Ge1 La2 Ru2 Si1 (P4mm) | PET-OMAD-S (machine-learned potential) | lowest ω_opt(Γ) (< 0 if imaginary): 85.85 1/cm
As3 Ba3 In2 P1 (C2) | HSE06 | calculated electronic band gap: 1.5 eV
I6 Lu1 Sb1 (C2), +1% biaxial strain in the (001) plane | r2SCAN+D3(BJ) (remark: without LO-TO splitting) | highest phonon wavenumber at q = 0 (without LO–TO splitting): 159 1/cm
C1 Ga1 Nb1 Sc2 (P4/mmm) | HSE06 | D(E) averaged from about 0.2 eV below to about 0.2 eV above EF: 0.430 states/eV per atom | G_VRH: 100.2 GPa | VRH-averaged elastic modulus E: 241.6 GPa | second-order elastic constant C11: 280.9 GPa | second-order elastic constant C12: 34.69 GPa | second-order elastic constant C13: 62.46 GPa
Ag1 Rh2 Zn3 (Cmmm) | PBEsol | bulk elastic modulus: 170 GPa
Ag2 Br6 Ge1 Sn1 (R3) | PBEsol | lowest ω_opt(Γ) (< 0 if imaginary): 28.79 1/cm | ε∞ (isotropic average): 6.364 | mean long-wavelength refractive index: 2.523
Ca1 La1 O6 Zr2 (R32) | PBEsol (remark: without LO-TO splitting) | highest phonon wavenumber at q = 0 (without LO–TO splitting): 687 1/cm
LiTiRuP (F-43m) | PBEsol on HSE06 bands with spin–orbit coupling | orientation-averaged electron mobility at room temperature: 74.46 cm²/(V s) | p-type carrier mobility at room temperature (orientational average): 82.00 cm²/(V s)
Au2 Cs1 Rb1 Se4 Te2 (C2) | HSE06 (remark: doubtful: it includes the strain energy of another functional's geometry) | mixing energy relative to CsAuTeSe2 and RbAuTeSe2 in the C2/c structure: 2.296 meV atom⁻¹
MgCd5Te6 (C222), +4.5% shear strain between [010] and [001] | SevenNet-l3i5 (machine-learned potential) | lowest ω_opt(Γ) (< 0 if imaginary): 27.89 1/cm
MgAs2 (P21/m) | r2SCAN (remark: without LO-TO splitting) | highest phonon wavenumber at q = 0 (without LO–TO splitting): 258 1/cm
As2 O6 Sr1 (P-31m), on the lattice of HgAs2O6 | HSE06@PBE | calculated electronic band gap: 5.5 eV